DFT results

Formula  Symmetry  Case  Method  Remark  Result  observed
InLiNiZr  P4/nmm, #129  -  PBEsol  -  density of states within about 0.2 eV of the Fermi energy 0.508 states/eV per atom; GH 40.58 GPa; Young's modulus (Voigt–Reuss–Hill average) 104.6 GPa; single-crystal elastic constant C11 147.1 GPa; single-crystal elastic constant C12 27.32 GPa; single-crystal elastic constant C13 60.03 GPa  -
DyCuNiGe2  I-4m2  -  PBEsol  -  density of states within about 0.2 eV of the Fermi energy 1.863 states/eV per atom; spin polarisation near the Fermi level -76.37 %; maximum site-projected spin moment 4.644 Bohr magnetons  -
BaMnAs  P4/nmm  -  TASK  -  density of states within about 0.2 eV of the Fermi energy 0.418 states/eV per atom; spin polarisation near the Fermi level -56.74 %; maximum site-projected spin moment 4.010 Bohr magnetons  -
Fe₃Pt  P4/mmm, #123  -  SCAN  -  density of states within about 0.2 eV of the Fermi energy 0.718 states/eV per atom; spin polarisation near the Fermi level -65.20 %; maximum site-projected spin moment 3.066 Bohr magnetons  Fe3Pt (Cu3Au type, Pm-3m): ordered moment = 2.7 μB (for Fe, 4.2 K, atomically ordered)
Fe₃NiO₆  Cmmm, #65  -4.5% uniaxial strain along [001], other dimensions held  HSE06  -  density of states within about 0.2 eV of the Fermi energy 0.097 states/eV per atom; spin polarisation near the Fermi level -66.18 %; maximum site-projected spin moment 4.070 Bohr magnetons; E_strain 24.99 meV per atom; uniaxial tensile stress (negative in compression) -17.77 GPa  -
CuGe₄La₂Ni  Amm2, #38  -  mBEEF  -  density of states within about 0.2 eV of the Fermi energy 0.329 states/eV per atom  -
AlCoFe  P6₃/mmc, #194  -  WC  -  density of states within about 0.2 eV of the Fermi energy 0.901 states/eV per atom; spin polarisation near the Fermi level -37.74 %; maximum site-projected spin moment 2.155 Bohr magnetons  -
AsCuNP  I2₁2₁2₁, #24  -  PBEsol  -  density of states within about 0.2 eV of the Fermi energy 0.054 states/eV per atom  -
Pd₃Si₄  C2/m, #12  +1% biaxial strain in the (100) plane  SOGGA11  -  density of states within about 0.2 eV of the Fermi energy 0.347 states/eV per atom  -
AgAl₃Mn₂  P4/mmm, #123  -4.5% uniaxial strain along [001]  SCAN+rVV10  -  density of states within about 0.2 eV of the Fermi energy 0.485 states/eV per atom; spin polarisation near the Fermi level -8.32 %; maximum site-projected spin moment 2.628 Bohr magnetons  -
AsGeSc₄Te₂  P2/m, #10  -  r2SCAN+rVV10  -  density of states within about 0.2 eV of the Fermi energy 0.317 states/eV per atom  -
C₂GaSiZr₄  P6̄m2, #187  -  WC  -  density of states within about 0.2 eV of the Fermi energy 0.348 states/eV per atom  -
Co₂CuHf₄  R3̄m, #166  -  SCAN  -  density of states within about 0.2 eV of the Fermi energy 0.919 states/eV per atom  -
GaPt₃Y₄  Pmm2, #25  -  r2SCAN  -  density of states within about 0.2 eV of the Fermi energy 0.660 states/eV per atom  -
HgIr₇  Fm3̄m, #225  on the lattice of Ir7In  HSE06  doubtful  density of states within about 0.2 eV of the Fermi energy 0.538 states/eV per atom  -
Nb2Mo5  R-3m  -  PBEsol  -  density of states within about 0.2 eV of the Fermi energy 0.501 states/eV per atom  -
NbNiPt₂  I4/mmm, #139  -  PBEsol  -  density of states within about 0.2 eV of the Fermi energy 0.485 states/eV per atom; avg. Fermi velocity vF 4.454 10⁵ m/s; GH 119.4 GPa; Young's modulus (Voigt–Reuss–Hill average) 312.1 GPa; single-crystal elastic constant C11 370.2 GPa; single-crystal elastic constant C12 229.6 GPa  -
AgLa₂Mg₄Pt  Amm2, #38  -  HSE06  -  density of states within about 0.2 eV of the Fermi energy 0.469 states/eV per atom; GH 25.69 GPa; Young's modulus (Voigt–Reuss–Hill average) 66.46 GPa; ν_VRH 0.293; longitudinal sound speed in the polycrystalline material 3.909 km/s; vt (polycrystal) 2.114 km/s  -
GePtSiV  P4mm, #99  -  TM  -  density of states within about 0.2 eV of the Fermi energy 0.643 states/eV per atom  -
InTe₂  P6₃/mmc, #194  -  r2SCAN+D3(BJ)  -  density of states within about 0.2 eV of the Fermi energy 0.508 states/eV per atom; relative total energy (Cmcm phase taken as zero) 155.1 meV per atom  -
S₄Se₂Ta₂W  P6̄m2, #187  -1.5% biaxial strain in the (0001) plane  rev-vdW-DF2  -  density of states within about 0.2 eV of the Fermi energy 0.572 states/eV per atom; E_strain 7.253 meV per atom; average in-plane stress (σxx + σyy)/2 (tensile > 0) -3.770 GPa  -
Fe₃Ni  Immm, #71  at 2 GPa  SOGGA  -  density of states within about 0.2 eV of the Fermi energy 1.095 states/eV per atom; avg. Fermi velocity vF 2.539 10⁵ m/s; spin polarisation near the Fermi level -43.55 %; maximum site-projected spin moment 2.535 Bohr magnetons  -
HfNi₂Ru₄Zn  Amm2, #38  -0.75% biaxial strain in the (001) plane  HSE06  -  density of states within about 0.2 eV of the Fermi energy 0.634 states/eV per atom; E_strain 1.656 meV per atom; average in-plane stress (σxx + σyy)/2 (tensile > 0) -2.492 GPa  -
Zr2NbS3Te3  P3m1  -  r2SCAN+D3(BJ)  -  density of states within about 0.2 eV of the Fermi energy 0.526 states/eV per atom  -
hexagonal close-packed Zn  -  -  MN15-L  -  density of states within about 0.2 eV of the Fermi energy 0.178 states/eV per atom; avg. Fermi velocity vF 14.98 10⁵ m/s  -
AsAuPdSbSr  P4/nmm, #129  -  LDA  -  density of states within about 0.2 eV of the Fermi energy 0.349 states/eV per atom  -
Fe₆GaSn  P6̄m2, #187  -  PBEsol  -  density of states within about 0.2 eV of the Fermi energy 0.544 states/eV per atom; spin polarisation near the Fermi level -26.24 %; maximum site-projected spin moment 2.165 Bohr magnetons  -
AuO₂Sb  R3̄m, #166  on the lattice of InSbO2  PBEsol  -  density of states within about 0.2 eV of the Fermi energy 1.020 states/eV per atom; avg. Fermi velocity vF 3.116 10⁵ m/s  -
BaSrHg2Sb2  P-3m1  -  vdW-DF-cx  -  density of states within about 0.2 eV of the Fermi energy 0.372 states/eV per atom  -
As₂TaW  Imm2, #44  -  r2SCAN  -  density of states within about 0.2 eV of the Fermi energy 0.415 states/eV per atom; GH 120.2 GPa; Young's modulus (Voigt–Reuss–Hill average) 300.0 GPa; ν_VRH 0.248; longitudinal sound speed in the polycrystalline material 5.301 km/s; vt (polycrystal) 3.068 km/s  -
V5C3P2  R-3m  -  SOGGA  -  density of states within about 0.2 eV of the Fermi energy 0.604 states/eV per atom  -
CrMn₃Mo₄  P4/mmm, #123  +3% biaxial strain in the (001) plane  PBEsol  -  density of states within about 0.2 eV of the Fermi energy 1.275 states/eV per atom; spin polarisation near the Fermi level 39.34 %; maximum site-projected spin moment 0.902 Bohr magnetons; E_strain 22.80 meV per atom; average in-plane stress (σxx + σyy)/2 (tensile > 0) 8.725 GPa  -